DFT results

PdAgCu4Sn2 [Pm], neutral Cu vacancy (site 3 of 4), 32-atom cell, from the pure elements by r2SCAN+SOC (remark: doubtful: it includes the strain energy of another functional's geometry) => defect formation energy 0.25 eV
WRu3Si2 [P4/mmm], neutral Ru vacancy (13-fold site), 24-atom cell, from the pure elements by PET-OMAD-S (machine-learned potential) => defect formation energy 2.74 eV
Zr4AlC2Sb [P-6m2, no. 187], point defect Al_Zr^× (site 2 of 2), 32-atom cell, from the pure elements by HSE06 (remark: doubtful: it includes the strain energy of another functional's geometry) => defect formation energy 2.71 eV
Mg2YPd3 [P4/mmm, no. 123], point defect O_i^×, 24-atom cell, from the pure elements by MACE-MPA-0 (machine-learned potential) => defect formation energy -3.88 eV
CdHgGeSe4 [I-4, no. 82], point defect Vac_Hg^×, 35-atom cell, from the pure elements by HSE06 (remark: doubtful: it includes the strain energy of another functional's geometry) => defect formation energy 2.51 eV
Ti5Ge3N [P63/mcm, no. 193], point defect Vac_N^×, 36-atom cell, from the pure elements by HSE06 (remark: doubtful: it includes the strain energy of another functional's geometry) => defect formation energy 2.62 eV
ordered InSe0.75S0.25, point defect Vac_In^× (site 8 of 8) in a sheet, 32-atom cell, from the pure elements by r2SCAN+rVV10 (remark: doubtful: it includes the strain energy of another functional's geometry) => defect formation energy 2.82 eV
CrCu7 [Fm-3m, no. 225], point defect Vac_Cr^×, 32-atom cell, Cu-rich by optPBE-vdW => defect formation energy 1.11 eV